{"formula": "gaseous CF3CH2OH⁺", "case": "doublet, cation of: 2,2,2-trifluoroethanol", "xc": "ωB97X-D3(BJ)", "Hirshfeld charge on the OH group [e]": 0.23, "Hirshfeld charge on the CH2 group [e]": 0.36, "Hirshfeld charge on the C atom that bears no H [e]": 0.32, "Hirshfeld charge on each F atom [e]": 0.03, "Hirshfeld spin population on the OH group": 0.26, "Hirshfeld spin population on the CH2 group": 0.24}